{"compound": "Mo self-adatom on Mo(211)", "method": "GGA-PBEsol", "remark": "the same calculation in r2SCAN+rVV10 missed its lab check on barriers", "hopping diffusion barrier in the easiest direction [eV]": 0.636, "hopping diffusion barrier in the second easiest direction [eV]": 2.361, "barrier for exchange with a surface atom [eV]": 1.199}
{"compound": "lone Ir adatom on the bare (001) facet of tetragonal W2N (isotypic with β-Mo2N)", "method": "r2SCAN+rVV10", "remark": "this method missed its lab check on barriers; the adatom is metastable, as it's lower once it enters or rearranges the surface; the slab's magnetism may be an artefact; the surface is metastable, as it has a lower form", "hopping diffusion barrier in the easiest direction [eV]": 1.462, "hopping diffusion barrier in the second easiest direction [eV]": 1.462}
{"compound": "a single Co adatom on bare GaN(10-10)", "method": "r2SCAN+rVV10", "remark": "this method missed its lab check on barriers; a lower route may have been missed; functionals disagree on its spin", "hopping diffusion barrier in the easiest direction [eV]": 0.449}
{"compound": "isolated Ru atom on Cu(100) precovered with 1/4 monolayer of N", "method": "RPBE", "remark": "not checked against measurements; the added element's arrangement is assumed", "hopping diffusion barrier in the easiest direction [eV]": 0.841}
{"compound": "a single Cu adatom on one layer of pseudomorphic Ag on W(110)", "method": "RPBE", "remark": "not checked against measurements; the clean slab's structure differs between functionals; the added element's arrangement is assumed", "hopping diffusion barrier in the easiest direction [eV]": 0.250, "barrier for exchange with a surface atom [eV]": 0.510}
{"compound": "isolated Pt adatom on Ta(110)", "method": "RPBE", "remark": "the same calculation in r2SCAN+rVV10 missed its lab check on barriers", "hopping diffusion barrier in the easiest direction [eV]": 0.610}
{"compound": "a single Rh adatom on Rh(111) with In in a quarter of its top layer", "method": "r2SCAN+rVV10", "remark": "not checked against measurements; the slab's magnetism may be an artefact; the added element's arrangement is assumed", "hopping diffusion barrier in the easiest direction [eV]": 0.643}
{"compound": "Co adatom on Co(0001), 1.5% biaxial tension", "method": "RPBE", "remark": "not checked against measurements", "hopping diffusion barrier in the easiest direction [eV]": 0.135}
{"compound": "single Co adatom on Ru(0001) with 0.25 ML Al substituted into the top layer", "method": "RPBE", "remark": "not checked against measurements; the added element's arrangement is assumed", "hopping diffusion barrier in the easiest direction [eV]": 0.502}
{"compound": "a single Fe adatom on bare TiN(111), ending in Ti", "method": "rev-vdW-DF2", "remark": "the same calculation in r2SCAN+rVV10 missed its lab check on barriers; the program warned about an electronic state; functionals disagree on its spin", "hopping diffusion barrier in the easiest direction [eV]": 0.153}
{"compound": "isolated Ru adatom on Ir(100)", "method": "GGA-PBEsol", "remark": "the same calculation in r2SCAN+rVV10 missed its lab check on barriers", "hopping diffusion barrier in the easiest direction [eV]": 1.165, "barrier for exchange with a surface atom [eV]": 0.933}
{"compound": "single Cu adatom on one layer of pseudomorphic Ag on Pt(111)", "method": "GGA-PBEsol", "remark": "not checked against measurements; the added element's arrangement is assumed", "hopping diffusion barrier in the easiest direction [eV]": 0.087}
{"compound": "isolated C adatom on the bare MgO(100) surface", "method": "HSE06//r2SCAN+rVV10", "remark": "the same calculation in r2SCAN+rVV10 missed its lab check on barriers; assumes that the spin changes freely along the path", "hopping diffusion barrier in the easiest direction [eV]": 1.479}
{"compound": "a single Ti adatom on bare AlN(10-10)", "method": "r2SCAN+rVV10", "remark": "this method missed its lab check on barriers; the adatom is metastable, as it's lower once it enters or rearranges the surface; assumes that the spin changes freely along the path", "hopping diffusion barrier in the easiest direction [eV]": 0.780, "hopping diffusion barrier in the second easiest direction [eV]": 2.170}
{"compound": "a single Pd adatom on monolayer MoS2", "method": "GGA-PBEsol", "remark": "the same calculation in r2SCAN+rVV10 missed its lab check on barriers", "hopping diffusion barrier in the easiest direction [eV]": 0.502}